| compound | symmetry | functional | result |
|---|---|---|---|
| K$_2$CdP$_2$O$_7$ | C2/c, No. 15 | r²SCAN shifted to the HSE06 gap | refractive index extrapolated to infinite wavelength 1.62; high-frequency dielectric constant 2.61; n at 589 nm 1.63; zero-frequency electronic birefringence Δn(0) 0.018; refractive-index anisotropy at 589 nm 0.019; Abbe number 74 |
| Ba$_3$ReO$_5$Cl$_2$ | Cmcm, No. 63 | r²SCAN shifted to the HSE06 gap | refractive index extrapolated to infinite wavelength 1.85; high-frequency dielectric constant 3.44; n at 589 nm 1.89; zero-frequency electronic birefringence Δn(0) 0.030; refractive-index anisotropy at 589 nm 0.040; lowest photon energy with direct absorption coefficient α$_{dir}$ ≥ 1 μm⁻¹ 2.68 eV |